First-principles data

Q: What does r2SCAN give for AgO8TeZr2 [C2/m]?
A: The nearest neighbours (Te–O) is 1.90 Å, the nearest neighbours (Zr–O) is 2.05 Å and the nearest neighbours (Ag–O) is 2.09 Å.

Task: estimate the r2SCAN result for Sc6Sn2ON [Fm-3m].
Answer: nearest neighbours (Sc–N) 2.20 Å, nearest neighbours (Sc–O) 2.24 Å and nearest neighbours (Sc–Sn) 3.14 Å

Q: What does r2SCAN give for C2InSnV4 [P-6m2]?
A: The nearest neighbours (V–C) is 2.03 Å, the nearest neighbours (V–Sn) is 2.85 Å and the nearest neighbours (V–In) is 2.91 Å.

Task: estimate the r2SCAN result for HfNiSc [Pnma].
Answer: nearest neighbours (Hf–Ni) 2.49 Å and nearest neighbours (Sc–Ni) 2.55 Å

Task: estimate the r²SCAN+rVV10 result for Ca2N2Pu [R-3m].
Answer: nearest neighbours (Pu–N) 2.44 Å and nearest neighbours (Ca–N) 2.47 Å

Q: What does r²SCAN+rVV10 give for C11H8AgN5O3 [P-1]?
A: The nearest neighbours (C–H) is 1.08 Å, the nearest neighbours (O–N) is 1.24 Å, the nearest neighbours (N–N) is 1.29 Å, the nearest neighbours (C–N) is 1.33 Å and the nearest neighbours (Ag–N) is 2.21 Å.

Task: estimate the r2SCAN result for CaInPd6 [P-6m2].
Answer: nearest neighbours (Pd–Pd) 2.78 Å, nearest neighbours (Pd–In) 2.84 Å and nearest neighbours (Ca–Pd) 2.87 Å

Q: What does r2SCAN give for Rh4SbSn [Cmcm]?
A: The nearest neighbours (Rh–Sb) is 2.62 Å, the nearest neighbours (Rh–Sn) is 2.70 Å and the nearest neighbours (Rh–Rh) is 2.72 Å.

Task: estimate the r2SCAN result for ordered Rb0.25Li0.75TaO3 [Im-3].
Answer: nearest neighbours (Ta–O) 1.99 Å, nearest neighbours (Li–O) 2.16 Å and nearest neighbours (Rb–O) 2.75 Å

Task: estimate the r2SCAN result for N2Ra [C2/c].
Answer: nearest neighbours (N–N) 1.24 Å and nearest neighbours (Ra–N) 2.75 Å

Task: estimate the r2SCAN result for Pd14SnY [P4/mmm].
Answer: nearest neighbours (Pd–Pd) 2.77 Å, nearest neighbours (Pd–Sn) 2.82 Å and nearest neighbours (Y–Pd) 2.82 Å

Task: estimate the r2SCAN result for Al2Sc8Sn [C2/m].
Answer: nearest neighbours (Sc–Al) 2.86 Å and nearest neighbours (Sc–Sn) 3.00 Å